Within PBEsol, titanium monosilicide (space group Fm-3m) is found to have a density of states within about 0.2 eV of the Fermi level of 0.301 states/eV per atom, a mean Fermi velocity of 3.488 10⁵ m/s and an energy relative to the Pnma structure of 365.1 meV/atom.
hexagonal close-packed ruthenium metal was studied in LDA, where its density of states within about 0.2 eV of the Fermi level equals 0.743 states/eV per atom and its mean Fermi velocity equals 7.221 10⁵ m/s.
Within PBEsol, ZrCu2Cd (space group Fm-3m) is found to have a density of states within about 0.2 eV of the Fermi level of 0.332 states/eV per atom and a mean Fermi velocity of 5.679 10⁵ m/s.
ScNi2 (space group Fd-3m) was studied in r2SCAN, where its density of states within about 0.2 eV of the Fermi level equals 0.689 states/eV per atom.
Within AM05, Cu2ZnSnO4 (space group P-3m1) (under biaxial strain of +2.25% in the (0001) plane) is found to have a density of states within about 0.2 eV of the Fermi level of 0.586 states/eV per atom and a largest spin moment on one atom of 0.000 μB.
Within revPBE, cobalt monosilicide (space group P6_3/mmc) is found to have a density of states within about 0.2 eV of the Fermi level of 0.899 states/eV per atom and an energy relative to the P213 structure of 669.1 meV/atom.
Within PBE, V6AlIn (space group Pm-3) is found to have a density of states within about 0.2 eV of the Fermi level of 1.668 states/eV per atom, a spin polarisation near the Fermi level of -15.43 % and a largest spin moment on one atom of 0.311 μB.
Within optB86b-vdW, RhCo2Pt3 (space group P4/mmm) is found to have a density of states within about 0.2 eV of the Fermi level of 1.383 states/eV per atom, a spin polarisation near the Fermi level of -17.32 % and a largest spin moment on one atom of 1.889 μB.